MgH2 (P-3m1) was studied in r²SCAN, where its magnetic moment per atom equals 0.00 μB/atom. Zn2GaTaN4 (I-4, no. 82) was studied in r²SCAN, where its magnetic moment per atom equals 0.00 μB/atom. Within r²SCAN, SrCdSbH (P4/nmm, no. 129) is found to have a magnetic moment per atom of 0.00 μB/atom. Within r²SCAN, Ba2TiGeO6 (Fm-3m) is found to have a magnetic moment per atom of 0.00 μB/atom. Cs3Pb2I2Br5 (I4/mmm, no. 139) was studied in r2SCAN+rVV10, where its magnetic moment per atom equals 0.00 μB/atom. Within BEEF-vdW, Ti2TaRe (I4/mmm) is found to have a magnetic moment per atom of 0.00 μB/atom. Ca3Pt (Cmcm, no. 63) was studied in LDA, where its magnetic moment per atom equals 0.00 μB/atom. Within r2SCAN+rVV10, Mg2Pt (Fm-3m, no. 225) is found to have a magnetic moment per atom of 0.00 μB/atom. Within r2SCAN+rVV10, La4Zn3As8 (P-42m, no. 111) is found to have a magnetic moment per atom of 0.00 μB/atom. Within r²SCAN, MgCu3Al4Sn (I-4m2, no. 119) is found to have a magnetic moment per atom of 0.00 μB/atom. Within r²SCAN, Pb3(BO3)F3 (P1, no. 1) is found to have a magnetic moment per atom of 0.00 μB/atom. LaPdH4 (Cmcm) was studied in PBEsol, where its magnetic moment per atom equals 0.00 μB/atom. Within optB86b-vdW, AlGe2Se (P-3m1, no. 164) is found to have a magnetic moment per atom of 0.00 μB/atom. NaSrBr3 (P63mc) was studied in PBEsol, where its magnetic moment per atom equals 0.00 μB/atom. Sr3H3I2Br (P4/nmm) was studied in r2SCAN+rVV10, where its magnetic moment per atom equals 0.00 μB/atom. Within r2SCAN+rVV10, Na2PdF4 (P21/c, no. 14) is found to have a magnetic moment per atom of 0.00 μB/atom. Pa2SnH4 (I4/mcm, no. 140) was studied in r²SCAN, where its magnetic moment per atom equals 0.37 μB/atom. Ba6Sb3Te2F11 (P3m1, no. 156) was studied in HSE06+D3, where its magnetic moment per atom equals 0.00 μB/atom. BaHg2Bi2 (R-3m) was studied in r2SCAN+rVV10, where its magnetic moment per atom equals 0.00 μB/atom. Within r²SCAN, HoScB4 (P6/mmm) (remark: 4f moments left out) is found to have a magnetic moment per atom of 0.00 μB/atom. Mg2PdIn2 (P4/mmm, no. 123) was studied in r²SCAN, where its magnetic moment per atom equals 0.00 μB/atom. Lu3Ni4Ir2B3 (C2) was studied in PBE, where its magnetic moment per atom equals 0.00 μB/atom. Within r²SCAN, β-YSF is found to have a magnetic moment per atom of 0.00 μB/atom. Within r²SCAN, PdAu2Cd (P4/mmm) is found to have a magnetic moment per atom of 0.00 μB/atom.